Computed values

## 4H-carborundum [P6$_3$mc], substitutional In impurity at the C site, 4H phase, 1×10²⁰ defects/cm³ on C h sites, +2 charge state, spin moment 3 μ$_B$ each, excluding scattering by free carriers, isotropic average
r2SCAN + T-matrix and Boltzmann transport results
remark: this method missed its lab check on dopants that give free carriers; the defect's scattering is probably a little low; leaves out scattering by the defect's spin or reorientation
lattice thermal conductivity at 300 K (free paths limited by boundaries to 20 nm): 23.7 W/(m K)
lattice thermal conductivity at 300 K (free paths limited by boundaries to 100 nm): 49.6 W/(m K)
lattice thermal conductivity at 300 K (free paths limited by boundaries to 1000 nm): 81.6 W/(m K)